Calculated properties

Sr4Sb3 in I-43d by LAK → electronic DOS in a window of about ±0.4 eV centered on the Fermi energy 0.747 states/eV per atom
Ag2GeTe3 in Cc, Nb substituting for Ge, 1 in 6 by HSE06 (remark: doubtful: it includes the strain energy of another functional's geometry) → energy of substitution -0.09 eV
monoclinic AlAgSTe in Cc, No. 9 by WC → average volume per atom 25.0 Å³/atom
Ti5Ru6Al in Immm, (001) surface, 19.3 Å film by HSE12s → vacuum work function 4.52 eV
tetragonal SnPd2BaSb in P4/nmm, No. 129, (100) surface, film 7.0 angstroms in thickness by r2SCAN+SOC → electronic DOS in a window of about ±0.2 eV centered on the Fermi energy 0.625 states/eV per atom
monoclinic Pt2ZrSe4Te2 in Cm, No. 8 by r2SCAN+rVV10+SOC → calculated energy gap 0.00 eV
rhombohedral GaCoCr2O6 in R3, No. 146 by HSE06 → calculated widest gap in the density of states around E_F 3.373 eV, calculated HOMO-LUMO gap 3.373 eV, maximum local spin moment 2.883 Bohr magnetons
tetragonal AlCu3Ca2Ge4 in P-4m2, No. 115, neutral N interstitial, vs. pure elements, 30 atoms/cell by HSE06 (remark: doubtful: it includes the strain energy of another functional's geometry) → energy of formation 1.55 eV